DFT results

[HSE06 on r2SCAN geometries] amorphous InGaZnO4 of low density (5.53 g/cm³), O atom (bonded to 3 Ga; 3.97 Å from the defect) at an O vacancy (charge 0; the missing O was bonded to 1 Ga and 2 Zn; nearest metals Zn at 1.7 Å, Ga at 1.9 Å, Zn at 2.5 Å, Zn at 3.3 Å and Ga at 3.8 Å) (remark: such values missed their lab check; a learned potential made the glass; it may ionize in a larger cell): ¹⁷O C_Q = 4.66 MHz